α-Li2IrO3 (C2/m) by SCAN (remark: in its own antiferromagnetic order) → net magnetization 0.00 Bohr magnetons per atom
L21 MnRu₂Ge by AM05 (remark: in its own antiferromagnetic order) → net magnetization 0.00 Bohr magnetons per atom
D8m pentavanadium trisilicide by rVV10 → net magnetization 0.00 Bohr magnetons per atom
MgCr2O4 (Cmcm) by RPBE (remark: in its own antiferromagnetic order) → net magnetization 0.00 Bohr magnetons per atom
GdPd intermetallic (Cmcm, No. 63) by rVV10 (remark: in its own antiferromagnetic order) → net magnetization 0.00 Bohr magnetons per atom
CdCl2-type NiI2 (R-3m) by optB88-vdW (remark: in its own antiferromagnetic order) → net magnetization 0.00 Bohr magnetons per atom
nickel silicide Ni₃₁Si₁₂ (P321, No. 150) by LAK → net magnetization 0.00 Bohr magnetons per atom
C40 niobium disilicide by BEEF-vdW → net magnetization 0.00 Bohr magnetons per atom